harmonic transition-state theory on RPBE//rev-vdW-DF2 run on reaction Pt(MeCp)(CH3)3* + O* → Pt(CH3)3* + cyclo[C(CH3)(O)CHCHCHCH]* on Pt(111) (remark: only an estimate, as no saddle converged) finished: log10 of the forward rate constant in s⁻¹ (200 °C, per site at unit coverages) = 4.3, log10 of the forward rate constant in s⁻¹ (300 °C, per site at unit coverages) = 5.7, log10 of the forward rate constant in s⁻¹ (400 °C, per site at unit coverages) = 6.8, log10 of the backward rate constant in s⁻¹ (300 °C, per site at unit coverages) = -8.0
DD-PBE0 run on H interstitial in amorphous In-Sn-O (In:Sn = 9:1), average over sites (remark: a learned potential made the glass; not checked against measurements; some of its traps are shallow in r2SCAN, and may ionise in a larger cell) finished: energy as a hydroxyl beside two trapped electrons less that as a hydride (charge -1) = -0.23 eV
r²SCAN+rVV10 run on bilayer of GaSe-type Ga2SeTe (Te-Ga-Ga-Se from the bottom) on ZrSe2 sliding from AbC AbbA to AbC BccB stacking, sites labeled bottom to top, uppercase for anions and lowercase for cations, strained to the same lattice parameter (remark: not checked against measurements; rough, as the gap is nearly or fully closed; the shear stress is rough) finished: peak interlayer shear stress (out of AbC AbbA stacking) = 354 MPa
PBEsol on HSE06 geometries run on C (Fd-3m), B on C's site next to B on C's site, charge -1, spin 1/2, about D3d symmetry, nucleus: C with 4 C at 1.54 to 1.55 Å, 2.85 Å from the atom with the most spin, mean of 6 alike finished: isotropic ¹³C hyperfine coupling a = -1.64 MHz, axial ¹³C hyperfine coupling b (A∥ = a + 2b) = 0.33 MHz, net spin on the atom (in its Voronoi cell) = 0.000 electrons
r²SCAN run on hexagonal BN, oxygen-on-nitrogen substitution paired with nitrogen on the boron site, at the measured lattice, charge +1, Cs symmetry, atom: the defect's O, with 2 B as neighbours finished: bond angle B-O-B = 123 degrees
r²SCAN on HSE06 geometries run on α-Al2O3 (R-3c), Ge on Al's site next to Zr on Al's site, charge -1, spin 1/2, about C3 symmetry, nucleus: Al with 6 O at 1.79 to 1.99 Å, 2.99 Å from the atom with the most spin, mean of 3 alike finished: quadrupole coupling eQVzz/h of ²⁷Al = -4.42 MHz, net spin on the atom (in its Voronoi cell) = 0.001 electrons
harmonic transition-state theory on r²SCAN+rVV10//rev-vdW-DF2 run on the reaction HCN* → CH* + N* on Al/Cu-terminated η2-CuAl(001) (axes b < c < a) (remark: the same calculation in rev-vdW-DF2 missed its lab check on barriers; the barrier may be too low, as DFT didn't follow the whole path) finished: log10 of the forward rate constant in s⁻¹ (200 °C) = -4.6, log10 of the forward rate constant in s⁻¹ (300 °C) = -1.5, log10 of the forward rate constant in s⁻¹ (400 °C) = 0.6, log10 of the backward rate constant in s⁻¹ (300 °C, per site at unit coverages) = -4.5, log10 of the reaction probability per collision from the gas (300 °C) = -6.6
rev-vdW-DF2//r²SCAN+rVV10 run on Cl-terminated (-111) surface of monoclinic HfO2 with 9.2 Cl atoms per nm², ligand transfer Cl* + HCOOH → HCOO* + HCl, which hands HCOO to a top Hf atom (originally bonded to 4 O and 3 Cl), A = 1.31 nm² per surface cell (remark: r2SCAN+rVV10 missed its lab check on barriers; a far lower form of the product probably exists; a lower path may exist; includes the strain of a crowded layer) finished: reverse barrier (from the adsorbed products) = 0.30 eV
HSE06 run on DB_In (back bonds to 2 P + 1 O) near the Al2O3/InP interface on the In-terminated (001) face of InP, 0.4 Å into the InP from interface 2, the lower cation-terminated (001) face of InP against Al2O3, total charge 0, reaction: In• + HCl → In-Cl + H (remark: one path at one site in one model; the dangling bond's spin starts on another atom; the released atom ends up bonded, not free; may include a change elsewhere in the stack; not checked against measurements) finished: energy of the initial state relative to the neutral dangling bond alone and HCl in the gas = 0.48 eV, energy of the transition state relative to the neutral dangling bond alone and HCl in the gas = 0.76 eV, energy of the final state relative to the neutral dangling bond alone and HCl in the gas = -0.87 eV
HSE06 on r²SCAN+rVV10 geometries run on polar Pca2₁ Hf0.25Zr0.75O2 containing Ga on 6.25% of cation sites together with compensating O-site vacancies on 1.56% of O sites, zero pressure, one Zr23Hf7Ga2O63 SQS (remark: not checked against measurements) finished: calculated band gap (counting any defect levels) = 5.14 eV
HSE06 on r²SCAN geometries run on Ga-Zn-O in the amorphous phase (Ga:Zn at. ratio 1:5), Zn atom (bonded to 3 O; to 4 O without the defect; 3.06 Å from the defect) at an O vacancy holding two H (charge 0; as two H on metals; the missing O was bonded to 2 Ga and 1 Zn; nearest metals Ga at 1.8 Å, Zn at 2.0 Å, Ga at 2.8 Å, Zn at 3.2 Å and Zn at 3.3 Å) (remark: such values missed their lab check; a learned potential made the glass; includes a lasting rearrangement of the glass) finished: quadrupole coupling C_Q of ⁶⁷Zn = 51.1 MHz
rev-vdW-DF2//r²SCAN+rVV10 run on Ge(100)-(2×1) saturated with coadsorbed OH and H (one of each per dimer, OH in a same-side arrangement along the row), etch step (*Ge)2(*GeH)Ge(OH) + HF(g) → (*Ge)2GeF(OH) + *GeH2 (HF breaking the Ge-Ge dimer bond), at the Ge that loses its 2.51 Å bond, starting from O at 1.80 Å and Ge at 2.44, 2.45, 2.51 Å, 1.28 nm² surface cell (remark: r2SCAN+rVV10 missed its lab check on barriers) finished: activation barrier (from the adsorbed state) = 1.60 eV, transition-state energy (relative to the separated reactants) = 0.81 eV, reverse barrier = 1.27 eV
r²SCAN run on Si diffusion along the coincidence interface of Mo(110) with Ta-terminated WC-type TaN(0001), 15:14 surface unit cells, twist angle 0.4°, in-plane strain in TaN of 1.4% and -0.7% (remark: this method missed its lab check; an idealized interface; may depend on the cell's width) finished: activation energy in the easiest direction minus the bulk's = -0.07 eV, activation energy in the easiest direction minus the bulk's, plus the segregation energy = -0.46 eV
harmonic transition-state theory on RPBE//rev-vdW-DF2 run on reaction Ir(MeCp)(cod)* → Ir(MeCp)* + cod* on Ir(111) precovered with 3.7 NH per nm², 1.61 nm² cell, cod: 1,5-cyclooctadiene (remark: the layer has a lower arrangement that the search missed; the layer rearranges into a higher form than its reference, and a lower one may exist; the search may have missed a lower arrangement of the layer; the path may rise further; only an estimate, as no saddle converged; may be too fast, as any rise to the separated fragments isn't counted) finished: log10 of the reaction probability per collision from the gas (300 °C, if the layer doesn't block it) = -29.3
r²SCAN ΔSCF run on amorphous In-Ga-Zn oxide (In:Ga:Zn = 1:4:1), random atom, defect-free (remark: not checked against measurements; a learned potential made the glass) finished: core-level Zn 2p binding-energy shift (relative to its element's mean in the defect-free film, mean over the 9 sites where it's bonded to 4 O) = 0.01 eV, core-level Zn 2p binding-energy shift (relative to its element's mean in the defect-free film, mean over the 7 sites where it's bonded to 5 O) = -0.11 eV
rev-vdW-DF2 run on N in a subsurface interstitial site of stepped Mo(321), 6 N adatoms per cell (10.8 nm⁻²), the most weakly bound one moved to its preferred subsurface site no deeper than 2.15 Å while the rest remain adsorbed (remark: metastable, as a structure with another adatom moved lies lower) finished: largest displacement of a host atom (in the cell, from all its N atoms together) = 1.01 Å, strain energy of the host lattice (in the cell, from all its N atoms together) = 5.04 eV